Computed values

- diamond cubic Si [#227], interstitial Hf (Hfᵢ), charge +1, spin 3/2, about Td symmetry, nucleus: Si with 4 Si at 2.35 to 2.36 Å, 5.96 Å from the atom with the most spin, mean of 12 alike: HSE06 net spin on the atom (in its Voronoi cell) 0.007 electrons, net s spin on the atom (in its PAW sphere) 0.001 electrons, net p spin on the atom (in its PAW sphere) 0.002 electrons
- 4H-CSi, interstitial B (Bᵢ), 4H polytype, charge 0, spin 1/2, about Cs symmetry, nucleus: Si with 3 C at 1.86 to 1.87 Å and 1 B at 1.87 Å, 2.88 Å from the atom with the most spin: DD-PBE0 on HSE06 geometries (remark: this charge is never the stable one) net spin on the atom (in its Voronoi cell) 0.062 electrons